Calculated properties

crystal; system; theory; remark; m_Hirshfeld(Zr) [μ_B]; total magnetic moment [μ_B]
one Zr atom on a perfect InSe monolayer without a substrate; at the saddle point for penetration through the sheet; r2SCAN+rVV10; "the spin state depends on the k-mesh; the highest hop lies on one face, not in the crossing"; 2.24; 4